Simulation summary

tetragonal Ga5Rh4Nb [P4/mmm] by DFT-r2SCAN -> elastic shear modulus 79.0 GPa, elastic modulus (E) 209 GPa, Poisson's ratio (μ) 0.32, volumetric mass density 10 g/cm^3, bulk modulus of elasticity 198 GPa, elastic anisotropy (universal index) 0.14
Pt5Al3 [Pbam] by DFT-r2SCAN -> first-neighbor distance r(Pt–Al) 2.53 Å
orthorhombic RhPbCsF6 [Imma] by DFT-r2SCAN -> average QTAIM atomic volume of Cs 36.6 Å³, average QTAIM atomic volume of Pb 21.4 Å³, average QTAIM atomic volume of Rh 12.3 Å³, average QTAIM atomic volume of F 15.3 Å³
LaIBr2 [Cmcm] by r²SCAN+rVV10 shifted to the HSE06 gap -> direct-transition absorption onset at α = 1 × 10⁴ cm⁻¹ 3.59 eV, calculated onset–gap separation (E_onset − E_gap) 0.45 eV, direct-transition absorption onset at α = 10 × 10⁴ cm⁻¹ 3.92 eV, absorption coefficient at 589 nm from direct transitions 0.00 per μm, ideal solar cell efficiency η (thickness L = 0.5 μm, direct absorption) 1.0 %
orthorhombic GaTaHf [Fmmm] by DFT-r2SCAN -> average volume per atom 17.9 Å³ per atom
tetragonal InPd2La5 [I4/mcm] by DFT-r2SCAN -> volumetric mass density 7.08 g/cm^3
Pd8ZnAs2 [Cm] by DFT-r2SCAN -> modulus of the arsenic nuclear quadrupole coupling e²Qq/h 32.3 MHz, maximum arsenic nuclear quadrupole resonance (NQR) frequency 17.8 MHz
monoclinic SnMgSb [P21/m] by r²SCAN+rVV10 -> first-neighbor distance r(Sn–Sb) 2.82 Å, first-neighbor distance r(Mg–Sb) 2.97 Å
BaAgB9O15 [R3c] by DFT-r2SCAN -> effective mass of conduction electrons within the a–b plane 0.89 m₀, electron m* (∥ c) 0.91 m₀
triclinic Cr2InMnO6 [P1] by r²SCAN+U -> first-neighbor distance r(Cr–O) 1.95 Å, first-neighbor distance r(Mn–O) 1.95 Å, first-neighbor distance r(In–O) 2.06 Å
orthorhombic Pt2Ru3V3 [Pmmm] by DFT-r2SCAN -> DOS(EF) (with SOC) 0.61 per eV per atom, atomization energy per atom with SOC 5.70 eV per atom
CuH8C10O4F6 [P-1] by r²SCAN+rVV10 -> copper electric field gradient (Vzz) -4.41 ×10²¹ V/m², asymmetry parameter of the electric field gradient at Cu 0.95, modulus of the copper nuclear quadrupole coupling e²Qq/h 23.5 MHz, maximum copper nuclear quadrupole resonance (NQR) frequency 13.4 MHz
monoclinic Ga4InZn [C2/m] by DFT-r2SCAN -> interband ε2 at 3 eV 9.5, interband ε2 at 5 eV 1.9
orthorhombic CuRhMo [Imm2] by DFT-r2SCAN -> PDOS(EF) of molybdenum 4d orbitals per eV per atom of Mo 1.00, PDOS(EF) of rhodium 4d orbitals per eV per atom of Rh 0.46, PDOS(EF) of copper 3d orbitals per eV per atom of Cu 0.15
La3AgGa2 [P4/mmm] by DFT-r2SCAN -> mean atoms-in-molecules (AIM) charge on La 1.21 e, mean atoms-in-molecules (AIM) charge on Ag -1.09 e, mean atoms-in-molecules (AIM) charge on Ga -1.27 e
tetragonal Sn4ZnRu [I4/mcm] by DFT-r2SCAN -> mean ε2 over 800–2500 nm (interband only, no Drude term) 26